First-principles data

With DFT-HSE06, we obtain for Al at a substitutional site next to Ga at a substitutional site in germanium-I (remark: shallow levels aren't counted) a highest stable charge of 0 e.

With r2SCAN with HSE06 band edges, we obtain for AuSn on AlAs(001) (remark: this method failed its lab check) an electron barrier of 0.91 eV and a hole barrier of 1.08 eV.

With HSE06 + SOC, we obtain for conduction electrons in SrCd2P2 (P-3m1) a highest power factor over relaxation time (300 K) of 12 ×10¹⁰ W/(m K² s), a highest power factor over relaxation time (600 K) of 42 ×10¹⁰ W/(m K² s) and a highest power factor over relaxation time (900 K) of 77 ×10¹⁰ W/(m K² s).

Calculations on a Pr dopant on a Ba site in BaGa4O7 (Pmn21) (in the growth that favours it most) with r2SCAN with HSE06 band edges yield a formation energy with Fermi level at valence band top (charge +1) of -2.27 eV, a formation energy with Fermi level at valence band top (charge 0) of 2.28 eV and a formation energy with Fermi level at valence band top (charge -1) of 6.89 eV.

With DFT-r2SCAN, we obtain for PdCu2AgAu (C2/m) a field gradient Vzz (Au) of 5.15 ×10²¹ V/m², a field gradient's asymmetry (Au) of 0.58, a quadrupole coupling size (Au) of 68.1 MHz and a highest NQR line (Au) of 35.9 MHz.

Calculations on Ba2NiRuO6 (R-3m) with DFT-HSE06 yield a sizes of the largest moments within atomic spheres (Ni) of 1.71 μB, a sizes of the largest moments within atomic spheres (Ru) of 1.26 μB and a sizes of the largest moments within atomic spheres (O) of 0.16 μB.

With DFT-HSE06, we obtain for a B dopant on a Sn site in Sr2Sn (Pnma) a transition level above valence band (0/-1) of 0.43 eV and a transition level below conduction band (0/-1) of 0.16 eV.

With r2SCAN with HSE06 band edges, we obtain for a native O interstitial in CsTa3O6(SeO3)2 (P-3m1) (remark: further charges may be stable) a zero phonon line (hole capture at charge -1) of 2.29 eV.

With DFT-r2SCAN, we obtain for Y2Pt3Al (P63/mmc) a field gradient Vzz (Pt) of -12.3 ×10²¹ V/m² and a field gradient's asymmetry (Pt) of 0.71.

With DFT-r2SCAN, we obtain for LuCo3 (R-3m) a plasma frequency of 3.19 eV, a rms Fermi velocity of 2.94 ×10⁵ m/s, a resistivity times mean free path of 17.3 ×10⁻¹⁶ Ω m², a lowest plasma frequency of 3.10 eV, a highest plasma frequency of 3.36 eV and a resistivity times mean free path along best axis of 17.2 ×10⁻¹⁶ Ω m².

Calculations on CaMn2Ga9 (P6/mmm) with DFT-r2SCAN yield a mean field temperature of 607 K, a Curie Weiss temperature of -202 K, a magnon bandwidth of 331 meV and a fastest magnon speed of 88 km/s.

With r2SCAN + SOC, we obtain for holes in CaZnGe (P63/mmc) (remark: The undoped crystal's own electrons and holes change the coefficient by 10 μV/K or more up to 10²⁰ per cm³ at 300 K, up to 10²⁰ at 600 K and up to 10²⁰ at 900 K, and the second set's often at heavier doping and lower temperature too. Those values, of which some even have their sign reversed, hang on the overlap, and on giving electrons and holes the same relaxation time. r2SCAN can close a real gap. HSE06 gives these bands no gap) a Seebeck coefficient at 600 K (doping 1e+20 per cm³) of -6 μV/K.

With r2SCAN+U, we obtain for LaCu3Fe4O12 (Im-3) (at 600 K) a four phonon percent of heat carrying phonons scattering of 6 and a tunnelling percent of conductivity of 10.

Calculations on a S monovacancy in Bi2TeS2 (R3m) (site 3a at 0 0 0.83) with DD-RSH-CAM (remark: further charges may be stable) yield a transition level above valence band (+2/0) of 1.03 eV and a transition level below conduction band (+2/0) of 0.05 eV.

Calculations on a Ti monovacancy in Bi12TiO20 (I23) with DFT-HSE06 (remark: further charges may be stable) yield a transition level above valence band (+2/+1) of 0.36 eV and a transition level below conduction band (+2/+1) of 3.17 eV.

Calculations on KTl2TmCl6 (R-3) with DFT-HSE06 (remark: 4f levels left out) yield a computed band gap with spin-orbit coupling of 4.81 eV and a computed least direct gap with spin-orbit coupling of 4.81 eV.

Calculations on the 193Ir Mössbauer spectrum of Mg8RhIr2 (Immm) with DFT-r2SCAN yield a quadrupole splitting (Ir) of -1.52 mm/s, a field gradient Vzz (Ir) of -9.02 ×10²¹ V/m² and a field gradient's asymmetry (Ir) of 0.76.

With DFT-r2SCAN, we obtain for Mg2AgAu (P4/mmm) a field gradient Vzz (Au) of -2.66 ×10²¹ V/m², a field gradient's asymmetry (Au) of 0.00 and a quadrupole coupling size (Au) of 35.1 MHz.

Calculations on KCuI2Br6 (P-1) with r2SCAN+rVV10 shifted to the HSE06 gap yield a direct absorption at 589 nm of 11 per μm.

Calculations on interstitial H in orthorhombic dicalcium germanide with DFT-HSE06 yield a transition level above valence band (+1/-1) of 0.17 eV and a transition level below conduction band (+1/-1) of 0.57 eV.

Calculations on holes in pyrite FeS2 (Pa-3) with HSE06 + SOC yield a Seebeck coefficient at 900 K (doping 1e+18 per cm³) of 944 μV/K, a Seebeck coefficient at 900 K (doping 1e+19 per cm³) of 746 μV/K, a Seebeck coefficient at 900 K (doping 1e+20 per cm³) of 548 μV/K and a Seebeck coefficient at 900 K (doping 1e+21 per cm³) of 350 μV/K.

Calculations on holes in Ba3Sn2 (P43212) with HSE06 + SOC yield a highest power factor over relaxation time (300 K) of 9.6 ×10¹⁰ W/(m K² s), a highest power factor over relaxation time (600 K) of 12 ×10¹⁰ W/(m K² s) and a highest power factor over relaxation time (900 K) of 14 ×10¹⁰ W/(m K² s).

Calculations on a Ni dopant on a Ta site in amorphous O71.43Ta28.57 (mean over sites) with DFT-r2SCAN (remark: the same calculation in HSE06 failed its lab check; a learned potential made the glass) yield a transition level above valence band (-2/-3) of 1.75 eV and a transition level above valence band (-3/-4) of 3.91 eV.

Calculations on EuThF6 (Cmme) with r2SCAN + SOC yield an orbital moments (spins along b, Eu) of -0.005 μB and an orbital moments (spins along c, Eu) of -0.003 μB.